Computed values

| Compound | System | Theory | Remark | Result |
|---|---|---|---|---|
| an extra Ru atom in organosilicate glass (SiCOH) with CH2 as a quarter of its bridges | charge 0, mean over cells | r2SCAN meta-GGA | the glass is a bond-switching model | Bader charge of Ru at the start of migration 0.06 e; total magnetization at the starting point of the migration path 1.3 μ_B; NN distance of Ru (initial state, IS, of the migration path) 1.82 Å; host strain energy at the start of the migration path 5.51 eV |
| O-transfer step from adsorbed MoOF to the Mo(111) surface, MoOF* → MoF* + O* | - | rev-vdW-DF2 | this method puts whole depositions too far uphill | Δ$_r$E for separately adsorbed species 0.16 eV |